{"compound": "Re2S2SeTe", "space_group": "P3m1", "method": "rev-vdW-DF2", "density of states within about 0.2 eV of the Fermi level [states/eV per atom]": 0.711}
{"compound": "CuAl2-type AgIn2", "method": "LAK", "density of states within about 0.2 eV of the Fermi level [states/eV per atom]": 0.376}
{"compound": "Ag4Al", "space_group": "C2/m", "method": "DFT-LDA", "density of states within about 0.2 eV of the Fermi level [states/eV per atom]": 0.271}
{"compound": "ordered Ga0.6In0.4Bi", "space_group": "I-4m2", "system": "(100) in-plane biaxial strain of +0.8%", "method": "HSE06 hybrid DFT", "density of states within about 0.2 eV of the Fermi level [states/eV per atom]": 0.043, "energy relative to the unstrained cell [meV/atom]": 1.066, "mean in-plane stress, positive in tension [GPa]": 0.600}
{"compound": "BaMg", "space_group": "Imma", "method": "DFT (PBEsol)", "density of states within about 0.2 eV of the Fermi level [states/eV per atom]": 1.077, "mean Fermi velocity [10⁵ m/s]": 3.597, "Drude plasma energy (mean over directions) [eV]": 3.357, "resistivity times mean free path, ρλ (mean over directions) [10⁻¹⁶ Ω m²]": 17.73}
{"compound": "ZrHfNbN3", "space_group": "P3m1", "system": "(0001) in-plane biaxial strain of -2.25%", "method": "HSE06 hybrid DFT", "density of states within about 0.2 eV of the Fermi level [states/eV per atom]": 0.272, "mean in-plane stress, positive in tension [GPa]": -10.88}
{"compound": "ordered Sr0.5Ca0.5AuGa", "space_group": "P-3m1", "method": "LAK", "density of states within about 0.2 eV of the Fermi level [states/eV per atom]": 0.478}
{"compound": "VPt3", "space_group": "Pm-3m", "system": "ε_[001] = -3%, uniaxial", "method": "r2SCAN+rVV10", "density of states within about 0.2 eV of the Fermi level [states/eV per atom]": 0.955, "mean Fermi velocity [10⁵ m/s]": 2.897, "spin polarisation near the Fermi level [%]": 63.99, "largest spin moment on one atom [μB]": 1.670, "energy relative to the unstrained cell [meV/atom]": 10.65, "uniaxial stress, positive in tension [GPa]": -7.391, "measured": "unstrained VPt3 (phase not stated): ordered moment 1 μB (for V, 1.7 K, atomically ordered)"}
{"compound": "Zr3S5Te", "space_group": "P3m1", "system": "+3% strain along [11-20], no Poisson relaxation", "method": "DFT-LDA", "density of states within about 0.2 eV of the Fermi level [states/eV per atom]": 0.208, "energy relative to the unstrained cell [meV/atom]": 7.074, "uniaxial stress, positive in tension [GPa]": 3.415}
{"compound": "Zn2AuCu", "space_group": "P4/mmm", "method": "DFT (PBEsol)", "density of states within about 0.2 eV of the Fermi level [states/eV per atom]": 0.244, "mean Fermi velocity [10⁵ m/s]": 12.19, "Drude plasma energy (mean over directions) [eV]": 8.837, "Drude plasma energy (in the basal plane) [eV]": 8.935, "Drude plasma energy (along c) [eV]": 8.638, "resistivity times mean free path, ρλ (mean over directions) [10⁻¹⁶ Ω m²]": 8.312}
{"compound": "ordered Ta0.5Nb0.5Mo", "space_group": "P4/mmm", "method": "rMS-RPBEl", "density of states within about 0.2 eV of the Fermi level [states/eV per atom]": 0.621, "mean Fermi velocity [10⁵ m/s]": 6.978}
{"compound": "Ti2WNi", "space_group": "P4/mmm", "method": "r2SCAN+rVV10", "density of states within about 0.2 eV of the Fermi level [states/eV per atom]": 0.849, "mean Fermi velocity [10⁵ m/s]": 3.555}
{"compound": "Ag2NiO2", "space_group": "R-3m", "method": "r2SCAN meta-GGA", "density of states within about 0.2 eV of the Fermi level [states/eV per atom]": 0.402, "spin polarisation near the Fermi level [%]": 79.91, "largest spin moment on one atom [μB]": 1.018}
{"compound": "TiRu2RhAl2", "space_group": "Cmmm", "method": "r2SCAN+SOC", "density of states within about 0.2 eV of the Fermi level [states/eV per atom]": 0.343}
{"compound": "3R-NbS2", "space_group": "R3m", "system": "+2.25% shear strain between [11-20] and [1-100]", "method": "r2SCAN+D3(BJ)", "density of states within about 0.2 eV of the Fermi level [states/eV per atom]": 0.911, "mean Fermi velocity [10⁵ m/s]": 2.212, "energy relative to the unstrained cell [meV/atom]": 1.850, "shear stress [GPa]": 1.344}
{"compound": "TiAgAl6", "space_group": "P4/mmm", "system": "on the lattice of TiCuAl6", "method": "HISS", "density of states within about 0.2 eV of the Fermi level [states/eV per atom]": 0.429}
{"compound": "Pd2In3", "space_group": "P-3m1", "system": "ε_[11-20] = -1%, uniaxial", "method": "HSE06 hybrid DFT", "density of states within about 0.2 eV of the Fermi level [states/eV per atom]": 0.234, "energy relative to the unstrained cell [meV/atom]": 0.625, "uniaxial stress, positive in tension [GPa]": -1.031}
{"compound": "As2O2Se", "space_group": "I4/mmm", "method": "MS2", "density of states within about 0.2 eV of the Fermi level [states/eV per atom]": 0.054}
{"compound": "Mo2SnN", "space_group": "R3m", "method": "LDA+SOC", "density of states within about 0.2 eV of the Fermi level [states/eV per atom]": 0.687, "mean Fermi velocity [10⁵ m/s]": 3.256}
{"compound": "Y2Si", "space_group": "R-3m", "method": "LAK", "density of states within about 0.2 eV of the Fermi level [states/eV per atom]": 0.692, "mean Fermi velocity [10⁵ m/s]": 2.951}
{"compound": "VWMoSi6", "space_group": "Fmm2", "method": "vdW-DF-cx", "density of states within about 0.2 eV of the Fermi level [states/eV per atom]": 0.327}
{"compound": "SnCu", "space_group": "P6/mmm", "method": "r2SCAN+rVV10", "density of states within about 0.2 eV of the Fermi level [states/eV per atom]": 0.380, "energy relative to the P63/mmc structure [meV/atom]": 113.7}
{"compound": "Nb2Au3", "space_group": "Immm", "method": "DFT (PBEsol)", "density of states within about 0.2 eV of the Fermi level [states/eV per atom]": 0.734}
{"compound": "γ'-molybdenum monocarbide", "space_group": "P6_3/mmc", "system": "constrained to the MoN lattice", "method": "r2SCAN meta-GGA", "density of states within about 0.2 eV of the Fermi level [states/eV per atom]": 0.314}
{"compound": "WAu5", "space_group": "Cmmm", "method": "r2SCAN+rVV10", "density of states within about 0.2 eV of the Fermi level [states/eV per atom]": 0.695}
{"compound": "HfNbPtS6", "space_group": "P3m1", "method": "BEEF-vdW", "density of states within about 0.2 eV of the Fermi level [states/eV per atom]": 0.277}
{"compound": "MnFe2Rh", "space_group": "I4/mmm", "method": "BEEF-vdW", "remark": "doubtful: it relaxed to a cell whose proportions differ from the given one's by over 8%", "density of states within about 0.2 eV of the Fermi level [states/eV per atom]": 1.062, "mean Fermi velocity [10⁵ m/s]": 3.070, "spin polarisation near the Fermi level [%]": -14.78, "largest spin moment on one atom [μB]": 3.255}
{"compound": "HgNi", "space_group": "Pm-3m", "system": "-0.75% biaxial strain in the (001) plane", "method": "HSE06 hybrid DFT", "density of states within about 0.2 eV of the Fermi level [states/eV per atom]": 0.402, "mean Fermi velocity [10⁵ m/s]": 8.612, "energy relative to the unstrained cell [meV/atom]": -0.195, "mean in-plane stress, positive in tension [GPa]": 0.252}
{"compound": "CaRhSn", "space_group": "P4/nmm", "method": "DFT (PBEsol)", "density of states within about 0.2 eV of the Fermi level [states/eV per atom]": 0.622, "shear modulus (Hill average) [GPa]": 30.18, "Young's modulus (Hill average) [GPa]": 78.41, "elastic constant C11 [GPa]": 114.4, "elastic constant C12 [GPa]": 46.40, "elastic constant C13 [GPa]": 42.10}
{"compound": "Cu2Al", "space_group": "Cmc2_1", "method": "r2SCAN-L", "density of states within about 0.2 eV of the Fermi level [states/eV per atom]": 0.303}
{"compound": "PdSn", "space_group": "P6_3/mmc", "method": "WC", "density of states within about 0.2 eV of the Fermi level [states/eV per atom]": 0.492, "mean Fermi velocity [10⁵ m/s]": 7.717}
{"compound": "HfZrTiTe6", "space_group": "P312", "method": "r2SCAN meta-GGA", "density of states within about 0.2 eV of the Fermi level [states/eV per atom]": 0.312}